Simulation summary

With GGA-PBEsol, we obtain for NiAl (nickel monoaluminide) [Pm-3m] (hydrostatic pressure fixed at 8 GPa) a length of lattice vector a of 2.824 Å. Experimentally, NiAl (B2, Pm-3m) at ambient pressure has a = 2.887 Å.
With GGA-PBEsol, we obtain for rock salt Ga0.75Sc0.25N with In on 8.33% of the cation sites (stress-free, one quasi-random Ga32Sc12In4N48 cell) (remark: not checked against measurements) a unit-cell dimension a of 4.332 Å.
Calculations on Au2TiAl [Fm-3m] with GGA-PBEsol (remark: the lattice has imaginary phonons at 295 K in one or more functionals) yield a length of lattice vector a of 6.377 Å.
Calculations on Y,Ta-codoped polar orthorhombic Hf0.5Zr0.5O2 (Pca2₁) with 12.5% Y and 12.5% Ta on the cation sites (stress-free, Hf12Zr12Y4Ta4O64 SQS supercell, one configuration) with LDA (remark: not checked against measurements) yield a unit-cell dimension a of 5.206 Å, a cell length b of 5.014 Å and a c lattice parameter of 5.034 Å.
With LDA, we obtain for polar orthorhombic (Pca21) Hf0.5Zr0.5O2 with Al on 6.25% of the cation sites, Ge on 3.12% of the cation sites and compensating vacancies on 1.56% of the O sites (stress-free, one quasi-random Zr15Hf14Al2GeO63 cell) (remark: not checked against measurements) a unit-cell dimension a of 5.184 Å, a cell length b of 4.961 Å and a c lattice parameter of 5.002 Å.
With LDA, we obtain for AlN in the flat-layer P6_3/mmc-type hexagonal structure (planarity imposed), with Ca on 4.17% and Zr on 4.17% of cation sites (stress-free, Al44Ca2Zr2N48 SQS supercell, one configuration) (remark: not checked against measurements) a unit-cell dimension a of 3.325 Å and a c lattice parameter of 4.167 Å.
Calculations on layered hexagonal (held flat) AlN with Sc on 16.7% of the cation sites (stress-free, one quasi-random Al40Sc8N48 cell) with r2SCAN+rVV10 yield a unit-cell dimension a of 3.359 Å and a c lattice parameter of 4.212 Å.
Calculations on wurtzite ZnO with Mg on 66.7% of the cation sites (stress-free, one quasi-random Mg32Zn16O48 cell) with HSE (remark: not checked against measurements) yield a unit-cell dimension a of 3.266 Å and a c lattice parameter of 5.129 Å.
Calculations on wz-AlN:Mg,Hf with 16.7% Mg and 16.7% Hf as percentages of all cation sites ((0001) film, equibiaxial strain +2%, one SQS realization, cell contents Al32Mg8Hf8N48) with r²SCAN (remark: not checked against measurements) yield a unit-cell dimension a of 3.304 Å and a c lattice parameter of 4.932 Å.
Calculations on a coherent rutile TiO2/ZrO2 multilayer with periodic (100) stacking (layers 1 and 3 cation planes thick, unstressed P2 cell, in the ideal rutile frame) with GGA-PBEsol (remark: not checked against measurements) yield a length of lattice vector a of 4.782 Å, a unit-cell dimension b of 4.779 Å, a unit cell parameter c of 3.209 Å, a volume per formula unit of 36.66 Å³ and a maximum lattice angle deviation from 90° of 1.0 deg.
Calculations on Y-doped layered hexagonal GaN (16.7% of cation sites, layers held flat) (in-plane cell vectors of the wurtzite phase's (0001) plane scaled by -3% biaxial strain, one special quasi-random Ga40Y8N48 cell) with LDA (remark: not checked against measurements) yield a unit-cell dimension a of 3.159 Å and a c lattice parameter of 5.712 Å.
Calculations on Y-doped layered hexagonal Al0.83Sc0.17N (12.5% of cation sites, layers held flat) (stress-free, Al34Sc8Y6N48 SQS supercell, one configuration) with LDA (remark: not checked against measurements) yield a unit-cell dimension a of 3.429 Å and a c lattice parameter of 4.298 Å.